r2SCAN meta-GGA gives migration of the N interstitial in RhSi (space group Pnma) (at the highest saddle for diffusion in three dimensions, N next to 2 Si and 2 Rh) a Bader charge on N of -1.76 e and a nitrogen atomic volume V from Bader partitioning of 10.2 Å³.
r2SCAN meta-GGA predicts that an N atom (bonded to 5 Ti at 2.11 to 2.23 Å and 1 Hf at 2.13 Å; in the electrode's outer plane) in a stack of TiN(001)–amorphous HfO<sub>2</sub>–TiN(001) junction (remark: one small model of the interface; the stack has a lower, rebuilt form) has a N Bader charge (ground state) of -1.87 e.
r2SCAN on r2SCAN+rVV10 geometries predicts that a surface N atom (bonded to 6 Ta; 2.7 Å below the surface's top heavy atom; one of 12 alike) of θ-TaN(0001), with a full layer of NH in the places of the next N (remark: an idealized termination) has a N Bader charge (ground state) of -1.63 e and an atoms-in-molecules (AIM) charge on N with the core vacancy present and its charge counted of -1.36 e.
r2SCAN meta-GGA predicts that a H interstitial defect (H<sub>i</sub>) in beta-Si<sub>3</sub>N<sub>4</sub> (charge +1) has a Bader charge on a single N atom at 3.3 Å from the defect centre of -2.31 e.
r2SCAN on r2SCAN+rVV10 geometries gives a surface N atom (bonded to 2 H and Al, and to Zr of the adsorbate; accepting an H bond from N, donating an H bond to Cl, donating an H bond to N; level with the adsorbate-free surface's top heavy atom; one of 3 alike) beside intact adsorbed ZrCl4 on (0001) face of AlN with three quarters of its outermost aluminum atoms bound to NH<sub>2</sub> and the remainder to NH<sub>3</sub> (coverage 1.00 per nm²) (remark: the slab has an unscreened polarization field) a N Bader charge (ground state) of -1.59 e, an atoms-in-molecules (AIM) charge on N with the core vacancy present and its charge counted of -1.42 e and a range of initial-state N 1s core-level shifts among like atoms (max − min) of 0.21 eV.
r2SCAN on r2SCAN+rVV10 geometries predicts that an N atom (in C4H13N2Si; bonded to 2 C and Si) of reacted SiH(NMe2)3 (split into C4H13N2Si (on Si) and C2H6N (on Si)) on clean (100) surface of silicon with p(2×2) ordering of buckled dimers (coverage 0.85 per nm²) (remark: other products may be lower) has a N Bader charge (ground state) of -1.57 e, an atoms-in-molecules (AIM) charge on N with the core vacancy present and its charge counted of -1.35 e and a change in adsorbate Bader electron population from the ground state to the core-hole state (overestimates electron transfer) of 0.39.
r2SCAN on r2SCAN+rVV10 geometries gives an N atom (in C8H20MoN3; bonded to 2 H and Mo; accepting an H bond from O) of the adsorbed product of the step O-Mo(NtBu)2(NMe2)* + NH3 → O-Mo(NtBu)2(NH2)* + HNMe2 (earlier: Mo(NtBu)2(NMe2)2 binds at O-H and loses NMe2 as HNMe2) on α-cristobalite SiO<sub>2</sub>(101) with 4.9 Q³ silanols/nm² (coverage 0.61 per nm²) (remark: the product may have lower forms) a N Bader charge (ground state) of -1.34 e, an atoms-in-molecules (AIM) charge on N with the core vacancy present and its charge counted of -1.25 e and a change in adsorbate Bader electron population from the ground state to the core-hole state (overestimates electron transfer) of 0.17.
r2SCAN meta-GGA gives the H-Al pair (H<sub>i</sub>–Al<sub>Ga</sub>) in GaN (charge -1) a 3-atom average of the N net atomic charge (Bader) at 1.9 Å from the defect center of -1.78 e, a 2-atom average of the Ga net atomic charge (Bader) at 2.3 Å from the defect center of 1.63 e, a 2-atom average of the Ga net atomic charge (Bader) at 2.7 Å from the defect center of 1.61 e, a Bader charge of one N atom 2.9 Å from the defect center (lower value of the 2 types at that distance) of -1.76 e, an average Bader charge of 2 N atoms 2.9 Å from the defect center (higher-valued of 2 types at that distance) of -1.60 e and a Bader charge on a single N atom at 3.0 Å from the defect centre of -1.61 e.